## CoPtPdSi3 [P4mm], at 20 GPa
MACE-MPA-0 (machine-learned potential) results
remark: doubtful: it relaxed to a cell whose proportions differ from the given one's by over 8%
V/N: 12 Å3/atom

## HfNi<sub>3</sub>PdSb<sub>4</sub>Zr<sub>2</sub> [No. 6], with the lattice vectors of HfZr<sub>2</sub>PdNi<sub>3</sub>As<sub>4</sub>
LDA results
calculated electronic band gap: 0.0 eV

## Au<sub>2</sub>Cu<sub>3</sub> [No. 12]
r²SCAN results
minimum distance from Au to any other atom: 2.618 Å

## Mo<sub>6</sub>Ta [No. 139]
PET-MAD-S 1.6 (machine-learned potential) results
wavenumber of the lowest-lying optical phonon at the Brillouin zone centre (negative if imaginary): 78.82 cm^-1